Calculated properties

crystal, case, method, remark, result
Pt substituting for one W atom at a depth of 2.2 Å in W(110), -, BEEF-vdW on rescaled rev-vdW-DF2 geometries, the same calculation in rev-vdW-DF2 missed its lab check on pure metals, "E_sub (Pt replacing W, solid Pt and W as references) 0.90 eV; E_segr from a like site at 4.4 Å depth to this site (negative if exothermic) -0.04 eV"
Sn substituting for one Nb atom at a depth of 4.6 Å in Nb(110), -, RPBE on rescaled rev-vdW-DF2 geometries, the same calculation in rev-vdW-DF2 missed its lab check on pure metals, formation energy of substitutional Sn on the Nb site (relative to bulk solid α-Sn and Nb) -0.56 eV
Ni in place of one Si atom in the top plane of the Si-terminated tetragonal WSi2(112) surface, -, rev-vdW-DF2, "this method missed its lab check on pure metals; metastable, as the impurity lies lower away from the site", "substitution energy E_sub (Ni from FM bulk Ni, Si to bulk Si) 0.62 eV; E_segr from a like site at 4.4 Å depth to this site (negative if exothermic) -0.79 eV"
Mg in place of one Al atom 5.3 Å below the Al-terminated Al3Ta(110) surface, -, BEEF-vdW on rescaled rev-vdW-DF2 geometries, the same calculation in rev-vdW-DF2 missed its lab check on pure metals, "E_sub (Mg replacing Al, solid Mg and Al as references) 1.00 eV"
Si-terminated NiSi₂(111) with one Ni atom 0.7 Å below the surface replaced by O, O relaxes off the site, BEEF-vdW on rescaled rev-vdW-DF2 geometries, the same calculation in rev-vdW-DF2 missed its lab check on pure metals, "E_sub (O vs. H₂O(g) − H₂(g), Ni vs. FM solid Ni) 1.29 eV; E_segr from a like site at 3.8 Å depth to this site (negative if exothermic) -0.95 eV"
Al in place of one Ti atom 4.2 Å below the Al-terminated γ-TiAl(110) surface, indices of the four-atom cell, BEEF-vdW on rescaled rev-vdW-DF2 geometries, the same calculation in rev-vdW-DF2 missed its lab check on pure metals, "E_sub (Al replacing Ti, solid Al and Ti as references) 0.10 eV"
single B-for-Co substitution in the surface plane of CoSi₂(110) with mixed Co/Si termination, -, rev-vdW-DF2, this method missed its lab check on pure metals, "substitution energy of B for Co (B referenced to gas-phase BH₃ minus 3/2 H₂, Co to ferromagnetic bulk Co) 0.35 eV; E_segr from a like site at 3.8 Å depth to this site (negative if exothermic) -0.26 eV"
Ge in place of one Ru atom in the top plane of the Ru(10-10) surface, -, r2SCAN+rVV10 on rescaled rev-vdW-DF2 geometries, the same calculation in rev-vdW-DF2 missed its lab check on pure metals, "E_sub (Ge replacing Ru, solid Ge and Ru as references) -1.89 eV; E_segr from a like site at 4.6 Å depth to this site (negative if exothermic) -2.14 eV"
Ru in place of one Ni atom 4.0 Å below the ferromagnetic Ni(111) surface, -, r2SCAN+rVV10 on rescaled rev-vdW-DF2 geometries, the same calculation in rev-vdW-DF2 missed its lab check on pure metals, "substitution energy ΔE_sub (Ru source: solid Ru, Ni sink: bulk ferromagnetic Ni) 0.47 eV"
one copper atom incorporated on the silicon sublattice of NiSi at 1.6 Å below the Ni/Si-terminated (010) face, axes b < a < c, rev-vdW-DF2, this method missed its lab check on pure metals, "E_sub (Cu replacing Si, solid Cu and Si as references) 1.30 eV; E_segr from a like site at 5.0 Å depth to this site (negative if exothermic) 0.04 eV"
one substitutional carbon atom on the titanium sublattice 2.8 Å beneath the Si/Ti-terminated (131) facet of TiSi₂ in the C54 structure, "axes a < b < c, C relaxes off the site", rev-vdW-DF2, "this method missed its lab check on pure metals; metastable, as a structure with a displaced host atom lies over 1 eV lower", "substitution energy of C for Ti (C referenced to gas-phase CH₄ minus 2 H₂, Ti to solid Ti) 5.92 eV; E_segr from a like site at 4.6 Å depth to this site (negative if exothermic) -0.25 eV"
(112) slab of tetragonal MoSi₂ with one O atom substituted at the Mo site 3.1 Å below its Si-terminated surface, O relaxes off the site, BEEF-vdW on rescaled rev-vdW-DF2 geometries, the same calculation in rev-vdW-DF2 missed its lab check on pure metals, "substitution energy of O for Mo (O referenced to gas-phase H₂O minus H₂, Mo to solid Mo) 3.26 eV; E_segr from a like site at 5.0 Å depth to this site (negative if exothermic) -0.81 eV"
Ru in place of one Rh atom 0.7 Å below the stepped Rh(211) surface, -, BEEF-vdW on rescaled rev-vdW-DF2 geometries, the same calculation in rev-vdW-DF2 missed its lab check on pure metals, "E_sub (Ru replacing Rh, solid Ru and Rh as references) 0.26 eV; E_segr from a like site at 4.5 Å depth to this site (negative if exothermic) 0.21 eV"
Br substituting for one Pd atom at a depth of 3.9 Å in Pd(100), -, BEEF-vdW on rescaled rev-vdW-DF2 geometries, the same calculation in rev-vdW-DF2 missed its lab check on pure metals, E_f(Br_Pd) vs. HBr(g) − 0.5 H₂(g) and solid Pd 1.39 eV
Ti(0001) with one top-layer Ti atom replaced by Si, -, r2SCAN+rVV10 on rescaled rev-vdW-DF2 geometries, "the same calculation in rev-vdW-DF2 missed its lab check on pure metals; magnetic, but relaxed without spin", "E_sub (Si replacing Ti, solid Si and Ti as references) -2.28 eV; E_segr from a like site at 4.5 Å depth to this site (negative if exothermic) -0.49 eV"
Sn_Ta in a-Ta₅₀N₃₂O₁₈, mean over sites, RPBE on r2SCAN geometries, not checked against measurements; a learned potential made the glass, energy of substitution with Sn and Ta chemical potentials taken from the bulk elements 2.56 eV
Ru in place of one Cu atom in the top plane of the Cu(110) surface, -, RPBE on rescaled rev-vdW-DF2 geometries, the same calculation in rev-vdW-DF2 missed its lab check on pure metals, "E_sub (Ru replacing Cu, solid Ru and Cu as references) 1.92 eV; E_segr from a like site at 3.7 Å depth to this site (negative if exothermic) 1.02 eV"
single Ga-for-Si substitution in the terminating Si plane of NbSi₂(101̄2), -, RPBE on rescaled rev-vdW-DF2 geometries, the same calculation in rev-vdW-DF2 missed its lab check on pure metals, "substitution energy of Ga for Si (Ga referenced to gas-phase GaH₃ minus 3/2 H₂, Si to solid Si) -0.82 eV; E_segr from a like site at 4.1 Å depth to this site (negative if exothermic) -0.25 eV"
Si-terminated TaSi₂(101̄2) with one Ta atom 0.8 Å below the surface replaced by N, N relaxes off the site, RPBE on rescaled rev-vdW-DF2 geometries, "the same calculation in rev-vdW-DF2 missed its lab check on pure metals; a host atom moved far off its site; metastable, as a structure with a displaced host atom lies lower", "substitution energy of N for Ta (N referenced to gas-phase NH₃ minus 3/2 H₂, Ta to solid Ta) 3.35 eV; E_segr from a like site at 4.2 Å depth to this site (negative if exothermic) -1.91 eV"
Ru_Zr in a-Ni₅₀Zr₅₀, mean over sites, PBEsol on r2SCAN geometries, not checked against measurements; a learned potential made the glass; only 2 sites gave a value, energy of substitution with Ru and Zr chemical potentials taken from the bulk elements 0.13 eV
Al in place of one Sc atom 0.2 Å below the Al/Sc-terminated Al3Sc(111) surface, -, RPBE on rescaled rev-vdW-DF2 geometries, the same calculation in rev-vdW-DF2 missed its lab check on pure metals, "E_sub (Al replacing Sc, solid Al and Sc as references) 1.69 eV; E_segr from a like site at 4.9 Å depth to this site (negative if exothermic) -0.77 eV"
Si_Ta in a-Ta₃₆Si₁₄N₅₀, mean over sites, r2SCAN, not checked against measurements; a learned potential made the glass; only 1 site gave a value, energy of substitution with Si and Ta chemical potentials taken from the bulk elements 1.04 eV
Al/Ir-terminated IrAl(110) with one Al atom 2.2 Å below the surface replaced by Ni, -, RPBE on rescaled rev-vdW-DF2 geometries, the same calculation in rev-vdW-DF2 missed its lab check on pure metals, "substitution energy E_sub (Ni from FM bulk Ni, Al to bulk Al) 2.23 eV; E_segr from a like site at 4.4 Å depth to this site (negative if exothermic) -0.04 eV"
In in place of one Ti atom 1.3 Å below the Al-terminated Al3Ti(110) surface, In relaxes off the site, r2SCAN+rVV10 on rescaled rev-vdW-DF2 geometries, the same calculation in rev-vdW-DF2 missed its lab check on pure metals; not fully relaxed, "substitution energy of In for Ti (In referenced to gas-phase InH₃ minus 3/2 H₂, Ti to solid Ti) -0.16 eV; E_segr from a like site at 4.0 Å depth to this site (negative if exothermic) -0.47 eV"